| Compound | Symmetry | Method | Remark | Result |
|---|---|---|---|---|
| SnPdNi₂ | Fm3̄m | r2SCAN meta-GGA | - | total DOS at the Fermi energy calculated with SOC 0.56 per eV per atom |
| Pd₃IrHf₄ | Pm | r2SCAN meta-GGA | - | total DOS at the Fermi energy calculated with SOC 0.70 per eV per atom |
| HgFe₁₃Pr₆ | I4/mcm | r2SCAN meta-GGA | 4f levels left out | total DOS at the Fermi energy calculated with SOC 0.78 per eV per atom |
| ScHfZnIn | P4mm | r2SCAN meta-GGA | - | total DOS at the Fermi energy calculated with SOC 0.46 per eV per atom |
| MoPd5Au2 | I4/mmm | r2SCAN meta-GGA | - | total DOS at the Fermi energy calculated with SOC 0.65 per eV per atom |
| Ti6TaIn5 | Cmmm | r2SCAN meta-GGA | - | total DOS at the Fermi energy calculated with SOC 0.53 per eV per atom |
| Ru₂RaAs₂ | I4/mmm | r2SCAN meta-GGA | - | total DOS at the Fermi energy calculated with SOC 0.35 per eV per atom |
| Ta3NbZn8 | P3m1 | r2SCAN meta-GGA | - | total DOS at the Fermi energy calculated with SOC 0.33 per eV per atom; SOC-corrected cohesive energy 3.56 eV atom⁻¹ |
| Mn₂ZrHf₃ | P4/mmm | r2SCAN meta-GGA | - | total DOS at the Fermi energy calculated with SOC 0.88 per eV per atom; SOC-corrected cohesive energy 5.01 eV atom⁻¹ |
| Nb3AuN | Cmcm | r2SCAN meta-GGA | - | total DOS at the Fermi energy calculated with SOC 0.62 per eV per atom |
| Sn₂Au | R3̄m | r2SCAN meta-GGA | - | total DOS at the Fermi energy calculated with SOC 0.39 per eV per atom |
| SnZr₃CN | P3̄m1 | r2SCAN meta-GGA | - | total DOS at the Fermi energy calculated with SOC 0.22 per eV per atom |
| PtMn₂Sr₈N₈ | C2/m | r2SCAN meta-GGA | - | total DOS at the Fermi energy calculated with SOC 0.38 per eV per atom |
| Pd₅IrV₂ | Amm2 | r2SCAN meta-GGA | - | total DOS at the Fermi energy calculated with SOC 0.74 per eV per atom |
| NpTi4S8 | R-3m | r2SCAN meta-GGA | - | total DOS at the Fermi energy calculated with SOC 0.40 per eV per atom |
| ScNaTe₄ | P4/nbm | r2SCAN+rVV10 | - | total DOS at the Fermi energy calculated with SOC 0.10 per eV per atom |
| Ir₂EuGe₂ | I4/mmm | r2SCAN meta-GGA | - | total DOS at the Fermi energy calculated with SOC 0.59 per eV per atom |
| CaPtAgAl5 | Imm2 | r2SCAN meta-GGA | - | total DOS at the Fermi energy calculated with SOC 0.26 per eV per atom |
| GaPd₄Sr₂Sb₃ | P4̄m2 | r2SCAN meta-GGA | - | total DOS at the Fermi energy calculated with SOC 0.53 per eV per atom |
| Sn₃La₅Cl | P6₃/mcm | r2SCAN meta-GGA | - | total DOS at the Fermi energy calculated with SOC 0.43 per eV per atom |
| ZnIrTa | Cmcm | r2SCAN meta-GGA | - | total DOS at the Fermi energy calculated with SOC 0.38 per eV per atom; SOC-corrected cohesive energy 5.64 eV atom⁻¹ |
| Al₆Au₃La₂ | P6̄2m | r2SCAN meta-GGA | - | total DOS at the Fermi energy calculated with SOC 0.53 per eV per atom |
| PtNiFe₂ | I4/mmm | r2SCAN meta-GGA | - | total DOS at the Fermi energy calculated with SOC 0.63 per eV per atom; SOC-corrected cohesive energy 4.96 eV atom⁻¹ |
| NbVSnC | P-3m1 | r2SCAN meta-GGA | - | total DOS at the Fermi energy calculated with SOC 0.52 per eV per atom |
| Ir₂RhNiLa₆ | R3 | r2SCAN meta-GGA | - | total DOS at the Fermi energy calculated with SOC 0.71 per eV per atom; SOC-corrected cohesive energy 5.14 eV atom⁻¹ |
| Cr₂CoTe₄ | C2/m | r2SCAN meta-GGA | - | total DOS at the Fermi energy calculated with SOC 0.29 per eV per atom |
| PdCo₂Nb₈Sb₄ | I4̄2m | r2SCAN meta-GGA | - | total DOS at the Fermi energy calculated with SOC 0.73 per eV per atom |
| Sn₅Ir₃Ba₂ | Ibam | r2SCAN meta-GGA | - | total DOS at the Fermi energy calculated with SOC 0.48 per eV per atom |
| SnRuSc | Cmcm | r2SCAN meta-GGA | - | total DOS at the Fermi energy calculated with SOC 0.52 per eV per atom |
| Sr2Pt5Si3 | Ibam | r2SCAN meta-GGA | - | total DOS at the Fermi energy calculated with SOC 0.37 per eV per atom |
| In₃Au₅ | Cmcm | r2SCAN meta-GGA | - | total DOS at the Fermi energy calculated with SOC 0.28 per eV per atom |
| IrNi₁₄Mn | Amm2 | r2SCAN meta-GGA | - | total DOS at the Fermi energy calculated with SOC 1.07 per eV per atom; SOC-corrected cohesive energy 4.62 eV atom⁻¹ |